DFT results

- Si dangling bond with back-bonds to two Si and one Ge near the interface between SiO2 and Si0.75Ge0.25(110) pseudomorphic to Si, 0.8 Å into the Si0.75Ge0.25 from interface 2, total charge 0, reaction: Si• + HF → Si-F + H: LC-ωPBE (remark: one path at one site in one model; not checked against measurements) ΔE(∞), reactants and products each at infinite separation 0.48 eV
- a Ga dangling bond (backed by three As) near the interface of HfO2 on GaAs(110), 1.0 Å into the GaAs from interface 1, the upper (110) face of GaAs against HfO2, total charge 0, reaction: Ga• + H2 → Ga-H + H: HISS (remark: one path at one site in one model; an end point may not be fully relaxed; not checked against measurements) ΔE(∞), reactants and products each at infinite separation 1.33 eV
- Ge dangling bond back-bonded to three Ge atoms near the nitrided GeO2/Ge(001) interface, 0.9 Å into the Ge from interface 2, total charge 0, reaction: Ge• + H2 → Ge-H + H: r2SCAN+rVV10 (remark: one path at one site in one model; not checked against measurements) ΔE(∞), reactants and products each at infinite separation 1.72 eV